Q: What does r2SCAN molecular dynamics give for the recoil ejection of OH from the surface of α-cristobalite SiO$_{2}$(101) slab with F coverage 4.9 nm⁻² and 0.6 nm⁻² of additional HF (8.219 eV of recoil energy imparted along the outward normal to the entire OH moiety, attached via 1 O–Si bond with its O lying 0.61 Å beneath the topmost atom, 1.63 nm² simulation cell, 0 K, single run)?
A: The out-of-plane translational kinetic energy of the OH group at time 95.81 fs is 0.31 eV and the out-of-plane translational kinetic energy of the OH group at time 122.81 fs is 0.31 eV.